CaLaZn4 [F-43m] by GGA-PBEsol → B0 60 GPa
BaCaSnBi [#47] by GGA-PBEsol → B0 36 GPa
RhInBr6 [C2] by rVV10 → B0 20 GPa
TiRuAl2 [#216] by GGA-PBEsol → B0 172 GPa
NaLiZrF6 [P312] by HSE → B0 31 GPa
MoIrNiZn [#119] by GGA-PBEsol → B0 254 GPa
CaSnO2 [#59] by SevenNet-0 (machine-learned potential) → B0 29 GPa
ScCuSnS3 [#36] by SevenNet-0+D3(BJ) (machine-learned potential) → B0 54 GPa